Calculated properties

At the DFT-PBEsol level, InAl3La4Se8 (Cm, #8) shows a ΔE_mix vs. Pmc21 LaInSe2 and Pmc21 LaAlSe2 of 1.776 meV per atom.